DFT results

Q: What does HSE06 give for Mn6 Nb1 Ta2 V3 [Cmmm, no. 65] ((010) biaxial strain, ε = +2%)?
A: The atomic volume is 13.2 A^3/atom.

Q: What does PBEsol give for NaCuGaBO4 [I-4]?
A: The frequency of the lowest Γ-point optical mode (negative values denote imaginary frequencies) is 60.27 1/cm.